Simulation summary

formula; symmetry; method; width of hyperbolic range [eV]; mean interband ε2 from 800 to 2500 nm
LaRh₅Si₂; #71; r2SCAN; 0.00; 47
Ni₄Y₃; #71; r2SCAN; 0.00; 36
CuLa₂Ni; #38; r2SCAN; 0.00; 39
MgNi3Ga2; P6/mmm; r2SCAN; 0.00; 37
Fe3Rh; P4/mmm; r2SCAN; 0.00; 38
AlAu₆Bi; #123; r2SCAN; 0.00; 61
Cu₃MnZr₄; #123; r2SCAN; 0.00; 38
LiMn3S4F2; P-3m1; r²SCAN+rVV10; 0.08; 5.5
AgBaMg₁₁; #12; r2SCAN; 0.00; 58
CaMg₃Pd₂; #191; r2SCAN; 0.00; 36
Nb₁₃Ti₃; #38; r2SCAN; 0.00; 40
AuIr₂La₃Mg₃; #189; r2SCAN; 0.00; 41
AuZn₂; #139; r2SCAN; 0.00; 36
Ni6ZnAl5; Cmmm; r2SCAN; 0.00; 4.7
Pd₂Pt₅Sc₅; #12; r2SCAN; 0.00; 44
Cu₃PdZr₄; #8; r2SCAN; 0.00; 53
La5Ni2Ge; I4/mcm; r2SCAN; 0.00; 49
Ir₂NiSr₂; #71; r2SCAN; 0.56; 15
La₂Ni₃RuSn₄; #115; r2SCAN; 0.00; 33
CsCdH; Cmcm; r²SCAN+rVV10; 1.63; 0.92
AgPdY₂; #123; r2SCAN; 0.00; 14
La₂Rh₄SbSn₃; #115; r2SCAN; 0.00; 35
GaPt₂Si; #59; r2SCAN; 0.24; 14
Ga₄SnZn; #12; r2SCAN; 0.00; 110